First-principles data

* BiSbSi2O7 in C2: DFT (PBEsol) average ε_∞ 4.355, directionally averaged long-wavelength refractive index 2.087
* rhombohedral Cs5AuAs2 in R-3m: DFT (PBEsol) (remark: doubtful) average ε_∞ 7.931, directionally averaged long-wavelength refractive index 2.816
* cubic K2SBr6 in Fm-3m: DFT (PBEsol) average ε_∞ 5.414, directionally averaged long-wavelength refractive index 2.327, birefringence n_∥ − n_⊥ relative to the optic axis 0.000
* Bi2STeCl2 in P3m1: GAM (remark: doubtful) average ε_∞ 7.590, directionally averaged long-wavelength refractive index 2.755
* monoclinic CuCoS2 in P2_1/m: DFT (PBEsol) (remark: doubtful) average ε_∞ 20.53, directionally averaged long-wavelength refractive index 4.530
* trigonal Y2ScAg3S6 in P31m: DFT (PBEsol) average ε_∞ 7.945, directionally averaged long-wavelength refractive index 2.819
* Cs2PtIClBr2 in Pm: r2SCAN+D3(BJ) average ε_∞ 2.962, directionally averaged long-wavelength refractive index 1.721
* monoclinic Be4SbAsN6 in Cm: DFT (PBEsol) average ε_∞ 5.854, directionally averaged long-wavelength refractive index 2.420